Computed values

W on Ga's site near the interface of amorphous Al2O3 on β-Ga2O3(-201), 2.3 Å on the β-Ga2O3 side of interface 1 | TASK (remark: one site in one model) | (+3/+2) CTL referenced to the VBM of β-Ga2O3 2.02 eV | (+2/+1) CTL referenced to the VBM of β-Ga2O3 2.17 eV | (+1/0) CTL referenced to the VBM of β-Ga2O3 3.37 eV
V_O + 2H defect close to the β-Ga2O3(-201)/amorphous SiO2 interface, 1.0 Å on the β-Ga2O3 side of interface 1 | TASK (remark: one site in one model; a metastable level in HSE06; the passivant doesn't stay bonded at the defect; the defect moves or rebonds away from this site; a nearby site is lower; a lower state of another sort isn't counted; includes a wider rearrangement of the stack; its depth differs with its charge; the same calculation in HSE06 missed its lab check) | (+4/+3) CTL referenced to the VBM of β-Ga2O3 1.53 eV